Within GGA-PBEsol, the (102) surface of ReCoB4 [Pmma] (no spin) is found to have a surface energy of 2.77 J/m².
The (010) surface of Sr3SnSeS3 [Pmn21] was studied in r²SCAN, where its surface energy equals 0.18 J/m².
The (101) surface of ordered Cs0.25K0.25Na0.5Li3SiO4 [No. 87] was studied in r²SCAN (remark: may be polar), where its surface energy equals 0.83 J/m².
Within r²SCAN, the (110) surface of ordered In0.5Ga0.25Al0.25As [No. 82] is found to have a surface energy of 0.67 J/m².
Within r²SCAN, the (100) surface of LiMg2Pd [No. 225] is found to have a surface energy of 1.01 J/m².
The (10-11) surface of Hf3Ta2Si3 [No. 193] was studied in r²SCAN, where its surface energy equals 2.42 J/m².
The (100) surface of ZnGeN2 [No. 115] was studied in r²SCAN, where its surface energy equals 2.23 J/m².
The (101) surface of CuAl2VN4 [No. 121] was studied in r²SCAN, where its surface energy equals 1.95 J/m².
The (111) surface of GeAs2Se4 [No. 84] was studied in r²SCAN+rVV10, where its surface energy equals 0.36 J/m².
The (221) surface of LiScCuAl [No. 216] was studied in r²SCAN, where its surface energy equals 1.45 J/m².
Within r²SCAN, the (100) surface of ordered AcAs0.25P0.75 [No. 221] is found to have a surface energy of 0.62 J/m².
Within r²SCAN+rVV10, the (100) surface of Cs2CaMgF6 [No. 221] is found to have a surface energy of 0.47 J/m².